We ran DFT-HSE06 on Rb2PdF3Br (Amm2) and found that its lattice constant a is 3.911 Å, its lattice constant b is 10.33 Å, its lattice constant c is 8.245 Å, its density is 4.128 g/cm³, its mean distance to the nearest neighbour is 2.296 Å and its mean distance from Rb to its 6 nearest neighbours is 2.942 Å.

We ran r2SCAN+SOC on rhombohedral AlMgSr2 (R3m, rhombohedral) and found that its volume is 39.8 Å³ per atom.